Computed values

## LiAm(CO3)2 [C2/c]
r2SCAN results
cell volume per atom: 10.9 A^3/atom

## RbZnMoF6 [Imma]
r2SCAN+U results
cell volume per atom: 16.7 A^3/atom